According to HSE06 hybrid DFT, a V_Eu^× center in EuAgP (P6_3/mmc, No. 194) (pure-element reservoirs, 24-atom supercell) (remark: doubtful: it includes the strain energy of another functional's geometry) has a formation energy E_f of 3.74 eV.

At the DFT-LDA level, a neutral Te-on-Hg antisite in Hg2STe (I-42d) (32-atom cell, from the pure elements) (remark: doubtful: it includes the strain energy of another functional's geometry) shows a formation energy E_f of 1.63 eV.